First-principles data

Formula; Symmetry; System; Method; Remark; Result
SrCaSn; Pnma; substitutional N on the Sn site; r²SCAN with HSE06 band edges; -; "unpaired electron count at charge +1 0.00; unpaired electron count at charge 0 1"
CrSbS3; P21/m; -; r²SCAN+rVV10; -; formation energy per atom -0.63 eV per atom
alpha-silver gallate; R-3m; interstitial H atom; r²SCAN with HSE06 band edges; -; "donor level (+1/0) above Ev 1.98 eV; donor level (+1/0) below Ec 0.04 eV"
Pt3Cd(010); Cmmm; outermost layer 2 Pt, subsurface PtCd and, on the other side, outermost layer PtCd, subsurface 2 Pt; DFT (r2SCAN); -; "surface energy averaged over both terminations 1.81 J m⁻²; mean tensile surface stress τ (in-plane average) 2.8 N/m"
Ga2TeS4; I4/m; interstitial H; DD-RSH-CAM; further charges may be stable; "transition level (+1/-1) above Ev 1.79 eV; transition level (+1/-1) below Ec 0.99 eV"
C12H12CaN2O8; P21/c; electron trapped by its own lattice distortion; r²SCAN+rVV10; -; "trapping energy 0.36 eV; Ec − Et 0.93 eV; strain energy of the distorted lattice 0.57 eV; hopping barrier 0.36 eV"
Cu2CdSiSeS3; Cm; self-trapped hole; DFT (r2SCAN); no self-trapped carrier was found; trapping energy 0.00 eV
YIr6Ge3Si(10-10); P-6m2; outermost layer 2 Ge, subsurface Ir; DFT (r2SCAN); -; workfunction 4.84 eV
4H-carborundum; P63mc; substitutional B on the C site next to a missing Si atom; hybrid DFT (HSE06); "B_C–v_Si(-1) can rearrange into a lower defect; B_C–v_Si can rearrange into a lower defect; v_Si can rearrange into a lower defect"; binding energy of the complex (energy cost of separating the pair) for B_C^-1 + v_Si^0 -> (B_C-v_Si)^-1 1.44 eV
alpha-Ga2O3; R-3c; N on O's site; r²SCAN with HSE06 band edges; -; "unpaired electron count at charge +3 0.00; unpaired electron count at charge +2 1; unpaired electron count at charge +1 0.00; unpaired electron count at charge 0 1; unpaired electron count at charge -1 0.00"
Cd2OS(110); I-42d; outermost layer Cd, subsurface OS, from the bulk band edges; hybrid DFT (HSE06); -; electron affinity (EA) 5.12 eV
ordered Cd0.75Zn0.25S; P-43m; missing Zn atom, under the most favorable growth conditions for the defect; r²SCAN with HSE06 band edges; further charges may be stable; "E_f(q = +4, EF = E_VBM) 1.03 eV; E_f(q = +3, EF = E_VBM) 1.20 eV; E_f(q = +2, EF = E_VBM) 1.20 eV; E_f(q = 0, EF = E_VBM) 2.71 eV; E_f(q = -1, EF = E_VBM) 3.35 eV; E_f(q = -2, EF = E_VBM) 4.51 eV"
gadolinium orthosilicate (Gd2SiO5); C2/c; (001)-oriented surface, outermost layer Gd, subsurface O; DFT (r2SCAN); -; theoretical surface band gap 4.23 eV
Ge2Sb2Se5(01-13); P-3m1; outermost layer GeSbSe2, subsurface Se; r²SCAN+rVV10; -; "displacement of surface germanium atoms away from the middle of the slab -0.09 angstrom; displacement of surface antimony atoms away from the middle of the slab 0.01 angstrom; displacement of surface selenium atoms away from the middle of the slab -0.04 angstrom"
V4GaC3(10-10); P63/mmc; outermost layer Ga (out of V2GaC2), subsurface 2 V (out of V4C2), 2 C (out of V2GaC2), V2Ga (out of V2GaC2), V2C2 (out of V4C2), V2C2 (out of V2GaC2) and V2GaC2; DFT (r2SCAN); -; displacement of surface gallium atoms away from the middle of the slab -0.12 angstrom
VSe2; Fmm2; -; r²SCAN+rVV10; -; "exfoliation energy (E_exf) 20.3 meV/Å²; exfoliation energy 65 meV/atom; exfoliation energy relative to a lower-energy bulk stacking 21.7 meV/Å²; ionisation energy of the monolayer 5.93 eV; monolayer electron affinity χ 5.29 eV"
cobalt disilicide (CoSi2); Cmce; (100)-oriented surface, outermost layer half a plane of Si, subsurface Co; DFT (r2SCAN); -; surface energy σ 2.37 J m⁻²
VCr2Ga(011); Ama2; outermost layer Cr, subsurface Cr2Ga and, on the other side, outermost layer VCrGa, subsurface V; DFT (r2SCAN); -; "surface energy averaged over both terminations 1.99 J m⁻²; mean tensile surface stress τ (in-plane average) 1.2 N/m"
ZnIn2Te3Se; P1; substitutional Al on the Zn site; r²SCAN+rVV10 with HSE06 band edges; further charges may be stable; "donor level (+1/0) above Ev 1.63 eV; donor level (+1/0) below Ec 0.02 eV"
Zr6Pd7Al16; Fm-3m; (100) surface, ending in 4 Al over Zr; DFT (r2SCAN); -; workfunction 4.37 eV
indium gallium zinc oxide (InGaZnO4); P2/m; substitutional N on the O site next to an interstitial F atom, ordered mixed crystal; hybrid DFT (HSE06); "N_O–F_i(+2) can rearrange into a lower defect; N_O–F_i can rearrange into a lower defect; the host may rearrange around N_O(+3); N_O(+3) may not be converged; F_i can rearrange into a lower defect"; binding energy of the complex (energy cost of separating the pair) for N_O^+3 + F_i^-1 -> (N_O-F_i)^+2 1.38 eV
Ta5Si1.5Ga1.5; I4/mcm; random substitutional alloy; DFT (r2SCAN); -; "mixing enthalpy -28.1 meV/atom; enthalpic interaction parameter -0.300 eV per shared site; crystal density 13.46 g cm⁻³; excess volume over the linear Vegard interpolation between end members 0.1 %"
Li4UO5; I4/m; substitutional Zn on the Li site, under the most favorable growth conditions for the defect; r²SCAN with HSE06 band edges; further charges may be stable; defect formation enthalpy with the Fermi energy at midgap -0.20 eV
ZnSeS (S fraction 0.509); F-43m; random substitutional alloy; DFT (r2SCAN); -; V/N 21.1 Å³/atom
Zn2SnSiN4; Pmn21; self-trapped electron; DFT (r2SCAN); no self-trapped carrier was found; trapping energy 0.00 eV
tetragonal perovskite strontium tantalum oxynitride(100); -; outermost layer O, subsurface SrTaN, from the bulk band edges; hybrid DFT (HSE06); -; electron affinity (EA) 3.32 eV
Mg2Ga2SeS4; P-3m1; missing Ga atom; r²SCAN+rVV10 with HSE06 band edges; further charges may be stable; "triple acceptor level (-2/-3) above Ev 0.92 eV; triple acceptor level (-2/-3) below Ec 0.42 eV"
Rb2Cu2TiS4(101); P42/mcm; outermost layer S, subsurface S; DFT (r2SCAN); -; displacement of surface sulfur atoms away from the middle of the slab -0.06 angstrom
BaY2S4(100); Pnma; outermost layer Ba, subsurface S, from the bulk band edges; r²SCAN+rVV10; -; electron affinity (EA) 2.45 eV
HgGa4As4Se; R3m; neutral missing Hg atom, under mercury-rich conditions; r²SCAN+rVV10; -; E_f 1.22 eV
alpha-ferrous sulphate(112); Cmcm; outermost layer O, subsurface O, from the bulk band edges; r²SCAN+U; -; electron affinity (EA) 3.62 eV
YCuW2O8; P-1; substitutional Mg on the Cu site, under the most favorable growth conditions for the defect; r²SCAN with HSE06 band edges; further charges may be stable; defect formation enthalpy with the Fermi energy at midgap 1.03 eV